| formula | symmetry | case | theory | remark | result |
|---|---|---|---|---|---|
| BaZnBO3F | P-6 | - | RS-DDH | - | computed smallest valence-to-conduction band gap at the same k-point 7.634 eV |
| VNb3 | P4/mmm | - | DFT-HSE06 | - | DOS within ~0.2 eV of EF 1.344 states/eV per atom; mean magnitude of the group velocity on the Fermi surface 4.976 10⁵ m/s |
| FeRh2In | P4/mmm | at 9 GPa | SevenNet-l3i5 (machine-learned potential) | doubtful: it relaxed to a cell whose proportions differ from the given one's by over 8% | average volume per atom 15 Å³ per atom |
| VMnGa | I4mm | - | DFT (LDA) | - | incompressibility 219 GPa |
| Hg2CdZnTe4 | I-4 | - | PET-OMAD-S (machine-learned potential) | - | lowest optical phonon frequency at Γ (imaginary shown as negative) 22.31 cm-1; κl,avg (300 K) 1.205 W/(m K); κL (⊥ c, 300 K) 1.232 W/(m K); c-axis κ_lat at 300 K 1.151 W/(m K); κl,avg (300 K, no isotope scattering) 1.207 W/(m K) |
| Zr2V3Al | R-3m | - | SevenNet-0 (machine-learned potential) | - | average volume per atom 17 Å³ per atom |
| InAu2Sb | Pm | - | DFT-HSE06 | doubtful: it relaxed to a cell whose proportions differ from the given one's by over 8%; without LO-TO splitting | ω_max(Γ) 140 cm-1 |
| SrCd4Se2S3 | Immm | - | DFT-PBEsol | without LO-TO splitting | ω_max(Γ) 299 cm-1 |